DFT results

r²SCAN predicts that BaLaAu2 (space group Pmn21) has an unscreened free-carrier plasma energy ħω_p of 2.84 eV, a lowest principal unscreened plasma frequency of 2.54 eV, a first (lowest) plasmon energy of 10.27 eV, a plasmonic figure of merit −ε′/ε″ at 633 nm of 0.55, an absorptance averaged over the solar spectrum in the opaque limit of 43 % and a daylight transmittance of a 10 nm film of 47 %.

r²SCAN predicts that Ti2Rh9Zn (space group P4/mmm) has an unscreened free-carrier plasma energy ħω_p of 5.10 eV, a lowest principal unscreened plasma frequency of 4.43 eV, a first (lowest) plasmon energy of 9.73 eV, a plasmonic figure of merit −ε′/ε″ at 633 nm of 0.34, an absorptance averaged over the solar spectrum in the opaque limit of 30 % and a daylight transmittance of a 10 nm film of 13 %.

r²SCAN gives Mg4Zn2Al (space group R-3m) an unscreened free-carrier plasma energy ħω_p of 6.76 eV, a lowest principal unscreened plasma frequency of 6.37 eV, a first (lowest) plasmon energy of 11.80 eV, a plasmonic figure of merit −ε′/ε″ at 633 nm of 1.2, an absorptance averaged over the solar spectrum in the opaque limit of 20 % and a daylight transmittance of a 10 nm film of 16 %.

r²SCAN predicts that HfIrPt (space group Cmcm) has an unscreened free-carrier plasma energy ħω_p of 4.83 eV, a lowest principal unscreened plasma frequency of 4.63 eV, a first (lowest) plasmon energy of 14.27 eV, an absorptance averaged over the solar spectrum in the opaque limit of 43 %, a daylight transmittance of a 10 nm film of 19 % and a width of the energy range where the principal components of Re ε differ in sign of 0.00 eV.

r2SCAN+rVV10 gives Sn3SeS3 (space group Cmcm) an unscreened free-carrier plasma energy ħω_p of 3.25 eV, a lowest principal unscreened plasma frequency of 2.45 eV, a first (lowest) plasmon energy of 16.79 eV, an absorptance averaged over the solar spectrum in the opaque limit of 58 %, a daylight transmittance of a 10 nm film of 32 % and a width of the energy range where the principal components of Re ε differ in sign of 0.00 eV.

r²SCAN predicts that Zr2Zn3Ga3 (space group Pmmm) has an unscreened free-carrier plasma energy ħω_p of 5.38 eV, a lowest principal unscreened plasma frequency of 5.25 eV, a first (lowest) plasmon energy of 15.04 eV, an absorptance averaged over the solar spectrum in the opaque limit of 47 %, a daylight transmittance of a 10 nm film of 18 % and a width of the energy range where the principal components of Re ε differ in sign of 0.00 eV.

r²SCAN gives Au4GaGe (space group P4/mmm) an unscreened free-carrier plasma energy ħω_p of 8.02 eV, a lowest principal unscreened plasma frequency of 7.96 eV, a first (lowest) plasmon energy of 11.42 eV, a plasmonic figure of merit −ε′/ε″ at 633 nm of 2.4, an absorptance averaged over the solar spectrum in the opaque limit of 19 % and a daylight transmittance of a 10 nm film of 39 %.

r²SCAN gives SrZn6Si2 (space group P4/mmm) an unscreened free-carrier plasma energy ħω_p of 5.58 eV, a lowest principal unscreened plasma frequency of 5.30 eV, a first (lowest) plasmon energy of 13.17 eV, a plasmonic figure of merit −ε′/ε″ at 633 nm of 0.23, an absorptance averaged over the solar spectrum in the opaque limit of 35 % and a daylight transmittance of a 10 nm film of 16 %.

r²SCAN predicts that TbPtSi (space group Pnma) has an unscreened free-carrier plasma energy ħω_p of 4.08 eV, a lowest principal unscreened plasma frequency of 3.44 eV, a first (lowest) plasmon energy of 16.54 eV, an absorptance averaged over the solar spectrum in the opaque limit of 49 %, a daylight transmittance of a 10 nm film of 35 % and a width of the energy range where the principal components of Re ε differ in sign of 0.00 eV.

r²SCAN predicts that Ba2ZnIn (space group P4/mmm) has an unscreened free-carrier plasma energy ħω_p of 3.39 eV, a lowest principal unscreened plasma frequency of 2.91 eV, a first (lowest) plasmon energy of 8.57 eV, a plasmonic figure of merit −ε′/ε″ at 633 nm of 0.49, an absorptance averaged over the solar spectrum in the opaque limit of 37 % and a daylight transmittance of a 10 nm film of 37 %.

r²SCAN gives PdRhSe3 (space group R-3) an unscreened free-carrier plasma energy ħω_p of 2.73 eV, a first (lowest) plasmon energy of 20.01 eV, an absorptance averaged over the solar spectrum in the opaque limit of 44 %, a daylight transmittance of a 10 nm film of 25 %, a width of the energy range where the principal components of Re ε differ in sign of 0.00 eV and an average interband ε₂ between 800 and 2500 nm of 34.

r²SCAN predicts that La2ZnGe3 (space group Fmmm) has an unscreened free-carrier plasma energy ħω_p of 3.07 eV, a lowest principal unscreened plasma frequency of 2.30 eV, a first (lowest) plasmon energy of 13.71 eV, a plasmonic figure of merit −ε′/ε″ at 633 nm of 0.10, an absorptance averaged over the solar spectrum in the opaque limit of 44 % and a daylight transmittance of a 10 nm film of 32 %.

r2SCAN+rVV10 predicts that Ba3MgGa (space group Cmcm) has an unscreened free-carrier plasma energy ħω_p of 2.50 eV, a lowest principal unscreened plasma frequency of 1.19 eV, a first (lowest) plasmon energy of 7.03 eV, a plasmonic figure of merit −ε′/ε″ at 633 nm of 0.38, an absorptance averaged over the solar spectrum in the opaque limit of 41 % and a daylight transmittance of a 10 nm film of 33 %.

r²SCAN predicts that SrIrAs (space group P213) has an unscreened free-carrier plasma energy ħω_p of 2.56 eV, a first (lowest) plasmon energy of 13.45 eV, an absorptance averaged over the solar spectrum in the opaque limit of 51 %, a daylight transmittance of a 10 nm film of 24 % and an average interband ε₂ between 800 and 2500 nm of 22.

r²SCAN gives Li3ScCd4 (space group P4/mmm) an unscreened free-carrier plasma energy ħω_p of 5.95 eV, a lowest principal unscreened plasma frequency of 5.67 eV, a first (lowest) plasmon energy of 10.49 eV, a plasmonic figure of merit −ε′/ε″ at 633 nm of 0.63, an absorptance averaged over the solar spectrum in the opaque limit of 27 % and a daylight transmittance of a 10 nm film of 28 %.

r²SCAN gives MnPdZn2 (space group Fm-3m) an unscreened free-carrier plasma energy ħω_p of 7.13 eV, a first (lowest) plasmon energy of 13.16 eV, a plasmonic figure of merit −ε′/ε″ at 633 nm of 0.98, an absorptance averaged over the solar spectrum in the opaque limit of 35 %, a daylight transmittance of a 10 nm film of 50 % and an average interband ε₂ between 800 and 2500 nm of 7.4.

r²SCAN gives V6CS2 (space group C2/m) an unscreened free-carrier plasma energy ħω_p of 3.25 eV, a lowest principal unscreened plasma frequency of 2.77 eV, a first (lowest) plasmon energy of 22.99 eV, a plasmonic figure of merit −ε′/ε″ at 633 nm of 0.07, an absorptance averaged over the solar spectrum in the opaque limit of 38 % and a daylight transmittance of a 10 nm film of 18 %.

r²SCAN gives Mg2Pt9Cu (space group P4/mmm) an unscreened free-carrier plasma energy ħω_p of 5.67 eV, a lowest principal unscreened plasma frequency of 5.33 eV, a first (lowest) plasmon energy of 21.13 eV, a plasmonic figure of merit −ε′/ε″ at 633 nm of 0.73, an absorptance averaged over the solar spectrum in the opaque limit of 27 % and a daylight transmittance of a 10 nm film of 21 %.

r²SCAN predicts that Nb6NiAl2 (space group P-62m) has an unscreened free-carrier plasma energy ħω_p of 2.89 eV, a lowest principal unscreened plasma frequency of 2.05 eV, a first (lowest) plasmon energy of 19.05 eV, an absorptance averaged over the solar spectrum in the opaque limit of 40 %, a daylight transmittance of a 10 nm film of 18 % and a width of the energy range where the principal components of Re ε differ in sign of 0.00 eV.

r²SCAN predicts that ordered Ta0.5Nb0.5MoB2 (space group Amm2) has an unscreened free-carrier plasma energy ħω_p of 5.90 eV, a lowest principal unscreened plasma frequency of 5.25 eV, an absorptance averaged over the solar spectrum in the opaque limit of 40 %, a daylight transmittance of a 10 nm film of 26 %, a width of the energy range where the principal components of Re ε differ in sign of 0.00 eV and an average interband ε₂ between 800 and 2500 nm of 32.

r²SCAN gives Y3Au7Sn3 (space group P63/m) an unscreened free-carrier plasma energy ħω_p of 3.68 eV, a lowest principal unscreened plasma frequency of 3.52 eV, a first (lowest) plasmon energy of 12.31 eV, a plasmonic figure of merit −ε′/ε″ at 633 nm of 0.23, an absorptance averaged over the solar spectrum in the opaque limit of 40 % and a daylight transmittance of a 10 nm film of 24 %.

r²SCAN predicts that SrSn4 (space group Imma) has an unscreened free-carrier plasma energy ħω_p of 5.58 eV, a lowest principal unscreened plasma frequency of 3.62 eV, a first (lowest) plasmon energy of 12.68 eV, a plasmonic figure of merit −ε′/ε″ at 633 nm of 0.84, an absorptance averaged over the solar spectrum in the opaque limit of 24 % and a daylight transmittance of a 10 nm film of 19 %.

r²SCAN gives LaAu2Zn4 (space group P42/mnm) an unscreened free-carrier plasma energy ħω_p of 4.07 eV, a lowest principal unscreened plasma frequency of 3.77 eV, a first (lowest) plasmon energy of 11.79 eV, a plasmonic figure of merit −ε′/ε″ at 633 nm of 0.37, an absorptance averaged over the solar spectrum in the opaque limit of 33 % and a daylight transmittance of a 10 nm film of 19 %.

r2SCAN+rVV10 gives TaSeS (space group P3m1) an unscreened free-carrier plasma energy ħω_p of 4.52 eV, a lowest principal unscreened plasma frequency of 1.93 eV, a first (lowest) plasmon energy of 21.31 eV, an interband absorption onset energy of 0.51 eV, a plasmonic figure of merit −ε′/ε″ at 633 nm of 0.32 and an absorptance averaged over the solar spectrum in the opaque limit of 54 %.